- AlP (F-43m) with Zn on 3.12% of the Al sites (7.6×10²⁰ cm⁻³), periodic array of neutral dopants, at the undoped r2SCAN lattice, no spin-orbit coupling: r²SCAN (remark: not checked against measurements) cell volume times rms matrix element of the dopant potential between valence states separated by 0.57 Å⁻¹ and lying 0.15 eV from the band edge 64 eV Å³
- Ge-doped GaP (F-43m, 7.7×10²⁰ cm⁻³, 3.12% of P sites substituted), periodic neutral impurities, r2SCAN lattice of the undoped host, spin-orbit coupling neglected: HSE06 on r2SCAN geometries (remark: not checked against measurements) cell volume times rms matrix element of the dopant potential between valence states separated by 0.58 Å⁻¹ and lying 0.27 eV from the band edge 120 eV Å³
- Mg-doped AlP (F-43m, 7.6×10²⁰ cm⁻³, 3.12% of Al sites substituted), periodic neutral impurities, r2SCAN lattice of the undoped host, spin-orbit coupling neglected: TASK on r2SCAN geometries (remark: not checked against measurements) cell volume times rms matrix element of the dopant potential between valence states separated by 0.57 Å⁻¹ and lying 0.15 eV from the band edge 62 eV Å³
- Cd-doped 4H-SiC (P6₃mc, 1.3×10²¹ cm⁻³, 2.78% of C sites substituted), dopants: neutral and periodic, site: hexagonal, neighbors: 4 Si, lattice: undoped r2SCAN, site symmetry: 3m, SOC: off: TASK on r2SCAN geometries (remark: not checked against measurements; another form is close in energy, and other methods may prefer it) cell volume times rms matrix element of the dopant potential between valence states separated by 0.79 Å⁻¹ and lying 0.27 eV from the band edge 73 eV Å³
- GaAlAs2 (P-4m2) at a substitutional Zn doping level of 1.4×10²¹/cm³ (12.5% of Al positions), periodically doped ordered alloy, neutral impurities, r2SCAN cell parameters from before doping, excluding SOC: LAK on r2SCAN geometries (remark: not checked against measurements) cell volume times rms matrix element of the dopant potential between valence states separated by 0.78 Å⁻¹ and lying 0.23 eV from the band edge 85 eV Å³
- P-3m1 HfS2 doped with 1.7×10^21 cm^-3 N on S sites (5.56% substitution), periodically doped bulk layered solid, neutral dopants, cell held at the pristine r2SCAN+rVV10 size and shape, no spin-orbit interaction: TASK on r2SCAN+rVV10 geometries (remark: not checked against measurements) cell volume times rms matrix element of the dopant potential between valence states separated by 0.76 Å⁻¹ and lying 0.24 eV from the band edge 24 eV Å³